Calculations on RuFrS2 (Immm) with r²SCAN+rVV10 yield a magnitude of the Ru spin magnetic moment with spin-orbit coupling of 0.74 μ_B.

Calculations on Dy5Mg24 (I-43m) with r2SCAN meta-GGA yield a CIE L* of 87, an a* coordinate in CIELAB color space of 5, a CIELAB yellow-blue coordinate b* of 1 and a C*_ab of 5.

With r²SCAN+rVV10, we obtain for MgSrBaAsP (Cmc2_1) a valence-band separation E_v1 − E_v2 of 0.03 eV.

With r²SCAN+rVV10, we obtain for SrAg2TeSe (P3m1) an atomic volume of 26.6 Å³ per atom.

With r2SCAN meta-GGA, we obtain for CoZrSc2 (Cmcm) a B_0 of 78 GPa.

With r²SCAN+rVV10, we obtain for Tl2Pb2USe6 (C2/m) a NN U–Se separation of 2.70 angstrom, a NN Pb–Se separation of 3.01 angstrom and a NN Tl–Se separation of 3.17 angstrom.

With r2SCAN meta-GGA, we obtain for V6CrNi (Cmmm) a Cr magnetic moment of -0.08 μ_B and a Ni magnetic moment of 0.25 μ_B.

Calculations on GaZnZr (Pnma) with r2SCAN meta-GGA yield an abs(C_Q) for Zn of 9.02 MHz, a Zn NQR frequency ν_NQR (highest line) of 2.70 MHz, a V_zz(Ga) of 4.51 ×10²¹ V/m², an asymmetry parameter η of the Ga EFG tensor of 0.01, an abs(C_Q) for Ga of 18.7 MHz and a Ga NQR frequency ν_NQR (highest line) of 9.33 MHz.

With r2SCAN meta-GGA, we obtain for ZnPtMg (P-62m) a density of states at the Fermi level of 0.29 per eV per atom.

Calculations on Ag7As (Fm-3m) with r2SCAN meta-GGA yield a silver 4d occupation number per atom of 9.9, a DOS-weighted average of E − E_F over occupied Ag 4d states of -4.77 eV, an arsenic 4s occupation number per atom of 1.9, a DOS-weighted average of E − E_F over occupied As 4s states of -10.82 eV, an arsenic 4p occupation number per atom of 3.9 and a DOS-weighted average of E − E_F over occupied As 4p states of -3.63 eV.

With r2SCAN meta-GGA, we obtain for FeMn2CrN (P4/mmm) an interband ε_2 at 3 eV of 13 and an interband ε_2 at 5 eV of 7.4.

Calculations on Mg6YLa (P-6m2) with r2SCAN meta-GGA yield a V_zz(La) of 4.67 ×10²¹ V/m², an asymmetry parameter η of the La EFG tensor of 0.02, an abs(C_Q) for La of 23.3 MHz, a La NQR frequency ν_NQR (highest line) of 4.98 MHz, a V_zz(Y) of 2.96 ×10²¹ V/m² and an asymmetry parameter η of the Y EFG tensor of 0.01.

With r2SCAN meta-GGA, we obtain for Ir2Y3Si4 (C2/m) a DOS at the Fermi level (SOC included) of 0.55 per eV per atom and an E_coh with spin-orbit coupling of 5.85 eV per atom.

Calculations on NaSrFe4As4 (Cmmm) with r2SCAN meta-GGA yield a net spin moment of 0.00 Bohr magnetons per atom.

With r²SCAN+rVV10, we obtain for C12H19O4P (P2_1) a formation energy from the elements of -0.42 eV per atom.

Calculations on Ga3InAu4Ba2 (P-4m2) with r2SCAN meta-GGA yield a DOS at the Fermi level (SOC included) of 0.53 per eV per atom.